crystal & space group & functional & remark & top zone-centre optical mode [cm⁻¹] \\
\hline
AgLi$_3$Lu$_4$Se$_8$ & No. 164 & PET-OMat-S (machine-learned potential) & without LO-TO splitting & 290 \\
Cu$_2$Ga$_{10}$MoW$_3$ & No. 123 & PET-OMat-S (machine-learned potential) & without LO-TO splitting & 253 \\
CrMo$_2$N & No. 194 & PET-OMat-S (machine-learned potential) & without LO-TO splitting & 560 \\
lanthanum scandium oxide & No. 13 & SevenNet-0 (machine-learned potential) & without LO-TO splitting & 585 \\